DFT results

compound	functional	energy referenced to the starting point [eV]
Si: silicon with 2 Al and 1 P added, and 4 Si removed, in charge state −2, structure 533791	PBEsol	-0.44
SiC: 4H-SiC with 2 C added, structure d1de83	PBEsol	0.75
HfO2: monoclinic HfO2 with 1 C and 1 F added, and 3 O removed, in charge state −1, structure 6a8d27	PBEsol	-0.59
TiN(001) slab with 2 extra O, 1 extra H and 1 missing N (model 822508)	PBEsol	-0.40
Ge: germanium with 2 O and 1 Si added, structure 9a8105	PBEsol	0.04
InAs: the InAs(110) surface with 1 O and 1 Si added, structure 349c97	PBEsol	1.30
InSe: monolayer InSe with 1 Au and 2 O added, and 1 Se removed, structure 5000f8	PBEsol	-2.16
GaN: GaN with 1 Mg, 2 O and 1 H added, and 1 N removed, in charge state −2, structure 298850	PBEsol	0.08